| Compound | Symmetry | Case | Method | Remark | Substitutional energy [eV] |
|---|---|---|---|---|---|
| tetragonal HgSnAs₂ | #122 | germanium dopant on a tin site (Ge_Sn), 1 of 8 replaced | BEEF-vdW | doubtful: it includes the strain energy of another functional's geometry | 0.2 |
| HfTi3As2P2 | P3m1 | C substituting for P (next to 6 Ti), 1 in 8 | GGA-PBEsol | - | 1.4 |
| rhombohedral Ta₇Cu₆ | #166 | zirconium dopant on a tantalum site (Zr_Ta) (12-fold site), 1 of 28 replaced | PET-OMAD-S (machine-learned potential) | - | 0.2 |
| tetragonal ZnAl | #123 | cadmium dopant on a zinc site (Cd_Zn), 1 of 16 replaced | vdW-DF-C09 | doubtful: it includes the strain energy of another functional's geometry | 0.4 |
| tetragonal GeS₂ | #137 | scandium dopant on a germanium site (Sc_Ge), 1 of 8 replaced | SOGGA11 | doubtful: it includes the strain energy of another functional's geometry | -2.9 |
| MoPt3 | P4/mmm | Mn substituting for Mo, 1 in 9 | vdW-DF-C09 | doubtful: it includes the strain energy of another functional's geometry | 0.5 |
| triclinic Cd₆S₅Se | #1 | arsenic dopant on a sulfur site (As_S) (site 2 of 3), 1 of 15 replaced | HSE | doubtful: it includes the strain energy of another functional's geometry | 2.5 |
| ZrSnS3Se | P3m1 | Pb substituting for Sn (site 1 of 2), 1 in 6 | r²SCAN | doubtful: it includes the strain energy of another functional's geometry | 1.3 |